Simulation summary

The neutral point defect Y(Ga) (site 3 of 3) in Y4Ga3Al (Pmm2) (32-atom simulation cell) was studied in DFT-PBEsol, where its average DOS within approximately ±0.4 eV of the Fermi level equals 0.875 states/eV per atom.

Within r2SCAN+rVV10, a 2D sheet of SnGeBi4Te8 (P2/m) (thickness 1 layer) is found to have an E_form of -0.19 eV/atom.

Zr2Ni4InGa (P-3m1) was studied in PET-OMat-S (machine-learned potential), where its E_form equals -0.49 eV/atom.

LuHOSe (P21/m) was studied in HSE06+BSE, where its refractive index at 589 nm including excitonic effects equals 2.471.